Calculated properties

Task: estimate the HSE06+D3(BJ) result for BeTe (No. 164).
Answer: calculated E_gap 2.6 eV
Experimentally, BeTe (zinc blende, F-43m) has a band gap of 2.8 eV (300 K, indirect, optical reflection).